Simulation summary

[transition-state theory on r2SCAN+rVV10] stepped Mo(110) with a single Mo adatom and a close-packed step having Ag at every second edge position (remark: this method missed its lab check on barriers; the adatom is metastable, as it's lower once it enters or rearranges the surface; the slab's magnetism may be an artefact; the added element's arrangement is assumed): rate per path of hopping along the step's foot (25 °C) = 0.022 s⁻¹, rate per path of hopping along the step's foot (100 °C) = 14 s⁻¹, rate per path of hopping along the step's foot (250 °C) = 22000 s⁻¹, rate per path of hopping along the step's foot (400 °C) = 1.3e+06 s⁻¹